At the r2SCAN+rVV10 level, the reaction TiI4 → TiI3* + I* at a full inhibitor layer of aniline (bound by aniline → C6H6N* + ½ H2; 5.4 per nm²), less one molecule per cell, on clean (111) surface of copper (1.48 nm² periodic slab model) shows a transition-state Bader charge of the reacting Cu atom of 0.00 e, a transition-state Bader charge of the reacting Ti atom of 1.65 e and a transition-state Bader charge of the reacting I atom of -0.49 e.